SrY₂Sc₂Si₂S (P4/mmm, tetragonal)
functional: DFT-r2SCAN
heat of formation: -1.11 eV/atom

CuNiTe₂ (P-3m1, trigonal)
functional: DFT-r2SCAN
heat of formation: -0.07 eV/atom

Pt₃Sb (Pm-3m, cubic)
functional: DFT-r2SCAN
heat of formation: -0.09 eV/atom

MnTiO4 (Cmmm)
functional: DFT-HSE06
heat of formation: -2.39 eV/atom

ZnIn₂GeN₄ (Pc, monoclinic)
functional: DFT-r2SCAN
heat of formation: -0.20 eV/atom

KMo₂O₅ (Pnma, orthorhombic)
functional: DFT-r2SCAN
heat of formation: -2.06 eV/atom

Mg₃CoV₄P₁₆O₄₈ (P2, monoclinic)
functional: r²SCAN+U
heat of formation: -2.51 eV/atom

Mg₁₀Zn₁₀Ge₂Si₁₈AsN₃₉ (P1, triclinic)
functional: DFT-r2SCAN
heat of formation: -1.06 eV/atom

chalcopyrite lithium indium ditelluride (I-42d, tetragonal)
functional: DFT-r2SCAN
heat of formation: -0.78 eV/atom

RbDyTe₂ (R-3m, rhombohedral)
functional: r²SCAN+rVV10
heat of formation: -1.65 eV/atom

ordered Na₀.₅Li₁.₅HfN₂ (P3m1, trigonal)
functional: DFT-r2SCAN
heat of formation: -1.23 eV/atom

BaHfTe₃ (Pnma, orthorhombic)
functional: DFT-r2SCAN
heat of formation: -1.43 eV/atom

ordered Ga₀.₅Al₀.₅ (Cmcm, orthorhombic)
functional: DFT-r2SCAN
heat of formation: 0.06 eV/atom

Ba₂AgP (R-3m, rhombohedral)
functional: DFT-r2SCAN
heat of formation: -0.79 eV/atom

Na₃BaMo₄O₁₂ (Im-3, cubic)
functional: DFT-r2SCAN
heat of formation: -2.30 eV/atom

Sc₁₂Co₂Ru₂IrSn (Immm, orthorhombic)
functional: DFT-r2SCAN
heat of formation: -0.48 eV/atom

Sr4Au7 (R-3m)
functional: r²SCAN+rVV10
heat of formation: -0.72 eV/atom

calcium magnesium silicide (CaMgSi) (P6₃/mmc, hexagonal)
functional: DFT-r2SCAN
heat of formation: -0.41 eV/atom

LuTi₇N₈ (Fm-3m, cubic)
functional: DFT-r2SCAN
heat of formation: -1.90 eV/atom

ordered Cs₀.₅K₀.₅Sc₄Zr₃N₈ (P2/m, monoclinic)
functional: DFT-r2SCAN
heat of formation: -1.89 eV/atom

Pt₄Ag₃In (R-3m, rhombohedral)
functional: DFT-r2SCAN
heat of formation: -0.17 eV/atom

CoZr16Br31 (R3m)
functional: r²SCAN+rVV10
heat of formation: -1.42 eV/atom

CsPtGa4Ge2 (P4/mmm)
functional: DFT-r2SCAN
heat of formation: -0.31 eV/atom

CaLu2ZrTe6 (Fdd2)
functional: r²SCAN+rVV10
heat of formation: -1.43 eV/atom

Hf₉Hg₅C₈ (C2/m, monoclinic)
functional: DFT-r2SCAN
heat of formation: -0.82 eV/atom

CuZn₂NiS₄ (I-42m, tetragonal)
functional: DFT-r2SCAN
heat of formation: -0.62 eV/atom

CsGdRu4Si4 (P4/mmm)
functional: DFT-r2SCAN
heat of formation: -0.60 eV/atom

Cs6Ag3Ta2SbTe8Se4 (Fddd)
functional: r²SCAN+rVV10
heat of formation: -0.83 eV/atom

NaTi2TaC2O2 (R-3m)
functional: DFT-r2SCAN
heat of formation: -1.83 eV/atom

Tl₂ReO₅ (P321, trigonal)
functional: DFT-r2SCAN
heat of formation: -1.37 eV/atom

NiPt₃ (R-3m, rhombohedral)
functional: DFT-r2SCAN
heat of formation: -0.10 eV/atom

TiSi₂O₆ (P4₃2₁2, tetragonal)
functional: DFT-HSE06
heat of formation: -2.99 eV/atom